Calculated properties

oxygen atom transfer between MoO2F2 and CO to give MoOF2 and CO2 in the gas phase / PBE0-D3(BJ)//ωB97X-D3(BJ) (remark: the same calculation in ωB97M-V missed its lab check on activation energies) / activation enthalpy ΔH‡ at 298 K for the singlet pathway from isolated reactants: 91.3 kJ/mol
the gas-phase protolysis SiF4 + HCl → SiClF3 + HF / PW6B95-D3(BJ)//ωB97X-D3(BJ) (remark: the same calculation in ωB97M-V missed its lab check on activation energies) / activation enthalpy ΔH‡ at 298 K for the singlet pathway from isolated reactants: 152.0 kJ/mol
addition reaction MoOF4 + NH3 → Mo(NH2)(OH)F4 in the gas phase / r2SCAN-D4//ωB97X-D3(BJ) (ωB97X-V for some structures) (remark: not checked against measurements) / activation enthalpy ΔH‡ at 298 K for the singlet pathway from isolated reactants: 121.2 kJ/mol
gas-phase reaction SiH3(NSi2H6) + HF → SiH2F(NSi2H6) + H2, NSi2H6: disilylamido / r2SCAN-D4//PBE0-D3(BJ) (remark: not checked against measurements; the barrier from the reactants' complex may be much higher) / apparent enthalpy barrier of the single step at 298 K, relative to infinitely separated reactants: 87.1 kJ/mol
the gas-phase reaction ZrCl3(O2CH) → ZrHCl3 + CO2 / ωB97M-V//PBE0-D3(BJ) (remark: not checked against measurements; the saddle lies below the separated products) / ΔH‡_298K for a single step: 173.6 kJ/mol / ΔG^‡ for one step at 298 K, 1 bar: 174 kJ/mol / ΔG^‡ for one step at 500 K, 1 bar: 175 kJ/mol / ΔG^‡ for one step at 700 K, 1 bar: 175 kJ/mol
gas-phase reaction MoOCl4 + Si(OH)(CH3)(OSiH3)2 → Mo(OSi(CH3)(OSiH3)2)(OH)Cl4, second reactant: a molecular model of a silanol beside a methyl; surface modeled: a low-k organosilicate / ωB97M-V//ωB97X-D3(BJ) (ωB97X-V for some structures) (remark: not checked against measurements) / activation enthalpy ΔH‡ at 298 K for the singlet pathway from isolated reactants: 94.5 kJ/mol
gas-phase reaction (CH3)3CNH2 → CH3C(CH2)CH3 + NH3 / rev-vdW-DF2//PBE0-D3(BJ) (remark: the same calculation in ωB97M-V missed its lab check on main-group barriers) / activation enthalpy ΔH‡ at 298 K, one step: 261.6 kJ/mol
the gas-phase reaction MoCl5 + cyclo[OSiH2OSiH2OSiH2] → Mo(OSiH2OSiH2OSiH2Cl)Cl4, second reactant: a molecular model of a siloxane ring of three Si; surface modeled: silica / ωB97M-V//ωB97X-D3(BJ) (remark: not checked against measurements) / ΔH‡ (298 K, doublet path, vs. separated reactants): 44.5 kJ/mol
the gas-phase ligand exchange NbCl5 + Si2H6 → NbHCl4 + SiH3SiH2Cl / PBE0-D3(BJ)//ωB97X-D3(BJ) (remark: not checked against measurements) / activation enthalpy ΔH‡ at 298 K for the singlet pathway from isolated reactants: 59.9 kJ/mol
gas-phase reaction BH2(NEtMe) → BH + HNEtMe / ωB97M-V//PBE0-D3(BJ) (remark: not checked against measurements; the saddle lies below the separated products; the program warned about an electronic state) / ΔH‡_298K for a single step: 436.6 kJ/mol / ΔG^‡ for one step at 298 K, 1 bar: 437 kJ/mol / ΔG^‡ for one step at 500 K, 1 bar: 437 kJ/mol / ΔG^‡ for one step at 700 K, 1 bar: 437 kJ/mol
gas-phase reaction HfCp2Me2 + H2O → HfCpMe2(OH) + CpH / ωB97M-V//PBE0-D3(BJ) (remark: not checked against measurements; the barrier from the reactants' complex may be much higher) / apparent enthalpy barrier of the single step at 298 K, relative to infinitely separated reactants: 91.0 kJ/mol / one-step Gibbs free energy barrier at 298 K and 1 bar relative to the separated reactants: 133 kJ/mol / one-step Gibbs free energy barrier at 500 K and 1 bar relative to the separated reactants: 163 kJ/mol / one-step Gibbs free energy barrier at 700 K and 1 bar relative to the separated reactants: 192 kJ/mol
gas-phase ligand exchange Cu(dmap)2 + Si2H6 → CuH(dmap) + CH3N(CH3)CH2CH(CH3)OSiH2SiH3, dmap: 1-dimethylamino-2-propoxide / ωB97M-V//ωB97X-D3(BJ) (remark: not checked against measurements; the saddle lies below the separated products) / ΔH‡ (298 K, doublet path, vs. separated reactants): 15.5 kJ/mol
gas-phase reaction Hf(nPr)(NMe2)3 → HfH(NMe2)3 + propene / CCSD(T)//PBE0-D3(BJ) (remark: not checked against measurements) / ΔH‡_298K for a single step: 138.1 kJ/mol
gas-phase reaction Y(tBu)3 → YH(tBu)2 + Me2C=CH2 / r2SCAN-D4//PBE0-D3(BJ) (remark: not checked against measurements; the saddle lies below the separated products) / ΔH‡_298K for a single step: 43.1 kJ/mol
the gas-phase reaction Cu(OiPr) → Cu(OH) + propene / CCSD(T)//ωB97M-V (remark: not checked against measurements) / ΔH‡_298K for a single step: 228.4 kJ/mol
ligand redistribution AlH(CH3)2(g) + SiH2I2(g) → AlH(CH3)I(g) + SiH2ICH3(g) / PBE0-D3(BJ)//ωB97X-D3(BJ) (remark: not checked against measurements) / activation enthalpy ΔH‡ at 298 K for the singlet pathway from isolated reactants: 58.0 kJ/mol
the gas-phase reaction SiH3CH2CHCH2 → CH3CHCH2 + SiH2 / rev-vdW-DF2//PBE0-D3(BJ) (remark: the same calculation in ωB97M-V missed its lab check on main-group barriers) / activation enthalpy ΔH‡ at 298 K, one step: 244.4 kJ/mol
gas-phase reaction TiBr4 + H2O → TiBr3(OH) + HBr / PBE0-D3(BJ) (remark: not checked against measurements; the barrier from the reactants' complex may be much higher) / apparent enthalpy barrier of the single step at 298 K, relative to infinitely separated reactants: 39.3 kJ/mol / entropic term ΔS‡ of the one-step barrier at 298 K and 1 bar, measured from separated reactants: -124 J/(mol K)
gas-phase oxidative addition Rh(acac)(CO) + N2H4 → Rh(acac)(NH2)2(CO), acac: acetylacetonate / r2SCAN-D4//ωB97X-D3(BJ) (remark: the same calculation in ωB97M-V missed its lab check on activation energies; spin-contaminated) / activation enthalpy ΔH‡ at 298 K for the singlet pathway from isolated reactants: -10.0 kJ/mol
the gas-phase reaction Hf(iPr)4 → HfH(iPr)3 + propene / PBE0-D3(BJ) (remark: not checked against measurements; the saddle lies below the separated products) / ΔH‡_298K for a single step: 112.9 kJ/mol / activation entropy ΔS‡ at T = 298 K and p = 1 bar for a single step: -27 J/(mol K)
gas-phase reaction Ta(NtBu)H(NMe2)2 → Ta(NtBu)(NMe2) + HNMe2 / r2SCAN-D4//PBE0-D3(BJ) (remark: not checked against measurements; the saddle lies below the separated products) / ΔH‡_298K for a single step: 238.7 kJ/mol
gas-phase reaction Si(CH3)3(NHSi(CH3)3) + Si(CH3)(OSiH3)3 → Si(CH3)4 + Si(CH3)3(NHSi(OSiH3)3), second reactant: a molecular model of a methyl; surface modeled: a low-k organosilicate / r2SCAN-D4//ωB97X-D3(BJ) (remark: not checked against measurements) / activation enthalpy ΔH‡ at 298 K for the singlet pathway from isolated reactants: 232.8 kJ/mol
reaction TaI5(g) + SiH2Cl2(g) → Ta(SiHCl2)I4(g) + HI(g) / r2SCAN-D4//ωB97X-D3(BJ) (remark: not checked against measurements) / activation enthalpy ΔH‡ at 298 K for the singlet pathway from isolated reactants: 103.9 kJ/mol
gas-phase reaction Ir(acac)(cod) → Ir(CH3)(cod) + CH3C(O)CHCO, acac: acetylacetonate, cod: 1,5-cyclooctadiene / PBE0-D3(BJ) (remark: the same calculation in ωB97M-V missed its lab check on main-group barriers; the saddle lies below the separated products; a bond opens before this saddle, over an unknown barrier) / activation enthalpy ΔH‡ at 298 K, one step: 171.2 kJ/mol / one-step entropy of activation (298 K, 1 bar): -10 J/(mol K)